Computed values

an O vacancy with added NH near the interface of amorphous SiO2 on amorphous InGaZnO4 (model 2), 3.2 Å into the amorphous InGaZnO4 from interface 1 by r²SCAN (remark: one site in one model; a nearby site is lower; a lower state of another sort isn't counted; a lower structure may be missing; the passivant doesn't stay bonded at the defect; not checked against measurements) -> binding energy relative to an isolated NH radical (positive if bound) with the Fermi level at midgap of amorphous InGaZnO<sub>4</sub> 4.11 eV